Calculations on FeCo₃ (No. 164) with SevenNet-l3i5 (machine-learned potential) yield a volume of 10.4 Å³/atom.

With optPBE-vdW, we obtain for Y₂VIr₃ (No. 166) a volume of 18.1 Å³/atom.